DFT results

## Sr8GaSn2 [C2/m, monoclinic]
r2SCAN meta-GGA results
sizes of spin moments (with spin-orbit coupling, Ga): 0.19 μB

## Co4Ni4Pt5 [I4/m]
r2SCAN meta-GGA results
sizes of spin moments (with spin-orbit coupling, Co): 2.14 μB
sizes of spin moments (with spin-orbit coupling, Ni): 0.84 μB
sizes of spin moments (with spin-orbit coupling, Pt): 0.37 μB
net spin moment (with spin-orbit coupling): 12.93 μB per formula unit

## CrPaAsO6 [P-31c, trigonal]
r²SCAN+U results
sizes of spin moments (with spin-orbit coupling, Cr): 2.29 μB
net spin moment (with spin-orbit coupling): 2.15 μB per formula unit

## C12H18Au2CuN6 [P21]
r²SCAN+rVV10 results
sizes of spin moments (with spin-orbit coupling, Cu): 0.62 μB

## NiCuAu [Cmcm]
r2SCAN meta-GGA results
sizes of spin moments (with spin-orbit coupling, Ni): 0.33 μB
net spin moment (with spin-orbit coupling): 0.29 μB per formula unit

## Sr2MnTeO6 [I4/m, tetragonal]
r²SCAN+U results
sizes of spin moments (with spin-orbit coupling, Mn): 4.18 μB

## Fr3Pu2Cl8 [P-1, triclinic]
r²SCAN+rVV10 results
sizes of spin moments (with spin-orbit coupling, Pu): 4.92 μB
net spin moment (with spin-orbit coupling): 10.73 μB per formula unit

## Tl2Mn2InSe6 [C2/m]
r²SCAN+rVV10 results
sizes of spin moments (with spin-orbit coupling, Mn): 3.72 μB
net spin moment (with spin-orbit coupling): 7.05 μB per formula unit

## TiIrAl3 [Pm-3m]
r2SCAN meta-GGA results
sizes of spin moments (with spin-orbit coupling, Ti): 1.10 μB

## NpCm2N4 [Pbam]
r2SCAN meta-GGA results
sizes of spin moments (with spin-orbit coupling, Np): 1.12 μB
sizes of spin moments (with spin-orbit coupling, Cm): 6.17 μB
net spin moment (with spin-orbit coupling): 14.59 μB per formula unit

## MnCoNiSb [F-43m, cubic]
r2SCAN meta-GGA results
sizes of spin moments (with spin-orbit coupling, Mn): 3.82 μB
sizes of spin moments (with spin-orbit coupling, Co): 1.60 μB
sizes of spin moments (with spin-orbit coupling, Ni): 0.55 μB
net spin moment (with spin-orbit coupling): 6.02 μB per formula unit

## Zn2FeNpO6 [P-1, triclinic]
r²SCAN+U results
sizes of spin moments (with spin-orbit coupling, Fe): 3.40 μB
sizes of spin moments (with spin-orbit coupling, Np): 1.06 μB
net spin moment (with spin-orbit coupling): 4.94 μB per formula unit

## Ag3MnI2F6 [C2/m]
r²SCAN+U results
sizes of spin moments (with spin-orbit coupling, Mn): 2.53 μB
net spin moment (with spin-orbit coupling): 2.68 μB per formula unit

## UAu2Sn [I4/mmm, tetragonal]
r2SCAN meta-GGA results
sizes of spin moments (with spin-orbit coupling, U): 2.31 μB

## FrAgPaS3 [Cmcm, orthorhombic]
r²SCAN+rVV10 results
sizes of spin moments (with spin-orbit coupling, Pa): 0.86 μB

## Cs3Ac3PaS8 [R-3m]
r²SCAN+rVV10 results
sizes of spin moments (with spin-orbit coupling, Pa): 0.84 μB
net spin moment (with spin-orbit coupling): 0.93 μB per formula unit

## Ca3CoIn3Sn2 [P-62m, hexagonal]
r2SCAN meta-GGA results
sizes of spin moments (with spin-orbit coupling, Co): 1.36 μB

## Na2UHf2Te6 [C2/m]
r²SCAN+rVV10 results
sizes of spin moments (with spin-orbit coupling, U): 2.44 μB
net spin moment (with spin-orbit coupling): 3.09 μB per formula unit

## Rh2IrPt9 [P4/mmm]
r2SCAN meta-GGA results
sizes of spin moments (with spin-orbit coupling, Rh): 0.32 μB
sizes of spin moments (with spin-orbit coupling, Pt): 0.11 μB
net spin moment (with spin-orbit coupling): 1.67 μB per formula unit

## RaCuFeF7 [C2, monoclinic]
r²SCAN+U results
sizes of spin moments (with spin-orbit coupling, Cu): 0.79 μB
sizes of spin moments (with spin-orbit coupling, Fe): 4.02 μB

## Mn5Pt6Cu [Immm, orthorhombic]
r2SCAN meta-GGA results
sizes of spin moments (with spin-orbit coupling, Mn): 4.01 μB

## Ba2PuNbO6 [C2/m, monoclinic]
r2SCAN meta-GGA results
sizes of spin moments (with spin-orbit coupling, Pu): 4.08 μB
net spin moment (with spin-orbit coupling): 4.85 μB per formula unit

## Bi2Cu5B4O14 [P-1]
r²SCAN+U results
sizes of spin moments (with spin-orbit coupling, Cu): 0.70 μB
net spin moment (with spin-orbit coupling): 1.00 μB per formula unit

## AgPuO(PO4) [C2/c]
r²SCAN+U results
sizes of spin moments (with spin-orbit coupling, Pu): 3.33 μB
net spin moment (with spin-orbit coupling): 3.84 μB per formula unit

## Ba3Np2VO9 [Cc, monoclinic]
r²SCAN+U results
sizes of spin moments (with spin-orbit coupling, V): 1.49 μB
net spin moment (with spin-orbit coupling): 1.02 μB per formula unit

## FeSn2 [Fddd, orthorhombic]
r2SCAN meta-GGA results
sizes of spin moments (with spin-orbit coupling, Fe): 2.67 μB
net spin moment (with spin-orbit coupling): 2.35 μB per formula unit

## NaTlPuCl6 [P-31c]
r²SCAN+rVV10 results
sizes of spin moments (with spin-orbit coupling, Pu): 3.68 μB
net spin moment (with spin-orbit coupling): 3.86 μB per formula unit

## LiAc2RuO6 [C2/m, monoclinic]
r2SCAN meta-GGA results
sizes of spin moments (with spin-orbit coupling, Ru): 1.54 μB

## LaCoSb2 [P4/nmm]
r2SCAN meta-GGA results
sizes of spin moments (with spin-orbit coupling, Co): 1.46 μB

## FeRh4Ir4 [I4/mmm, tetragonal]
r2SCAN meta-GGA results
sizes of spin moments (with spin-orbit coupling, Fe): 3.11 μB
sizes of spin moments (with spin-orbit coupling, Ir): 0.16 μB
net spin moment (with spin-orbit coupling): 2.16 μB per formula unit

## CrRh9Pt2 [P4/mmm]
r2SCAN meta-GGA results
sizes of spin moments (with spin-orbit coupling, Cr): 2.54 μB
net spin moment (with spin-orbit coupling): 1.09 μB per formula unit

## UZr3N4 [P2/c, monoclinic]
r2SCAN meta-GGA results
sizes of spin moments (with spin-orbit coupling, U): 0.98 μB